At the PBEsol on rescaled r2SCAN geometries level, the B_i-H_i defect pair in ruthenium (Ru) in #194 (96-site supercell, 3.49 Å apart, sharing 1 host neighbour, B beside 6 Ru, H beside 6 Ru) (remark: not checked against measurements) shows an Eb (positive if bound) of -0.039 eV.
At the PBEsol on rescaled r2SCAN geometries level, an interstitial oxygen atom paired with a substitutional sulfur atom on the molybdenum site in molybdenum (Mo) in #229 (108-site supercell, 4.09 Å apart, sharing 1 host neighbour, O beside 5 Mo) (remark: not checked against measurements; the interaction reaches far, so further shells and periodic images may matter) shows an Eb (positive if bound) of 0.613 eV.
At the PBEsol on rescaled r2SCAN geometries level, interstitial H paired with Rh substituting for Cu in copper (Cu) in #225 (108-site supercell) (remark: not checked against measurements) shows a binding energy (most stable structure identified, positive for attraction and negative for repulsion) of 0.212 eV.
According to RPBE on rescaled r2SCAN geometries, the H-O pair, with H interstitial and O substituting off-center for Ni, in nickel monosilicide (NiSi) in #62 (MnP type structure, 96-site supercell) (remark: not checked against measurements; may include binding to the vacancy beside O) has a binding energy (most stable structure identified, positive for attraction and negative for repulsion) of 0.413 eV.
According to PBEsol on rescaled r2SCAN geometries, the Ti_Al–P_Al defect pair in aluminum (Al) in #225 (108-site supercell, 4.66 Å apart, on lattice sites 4.88 Å apart, sharing 2 host neighbours) (remark: the same calculation in r2SCAN missed its lab check on indium's pairs in Cu and Ag) has an Eb (positive if bound) of 0.045 eV.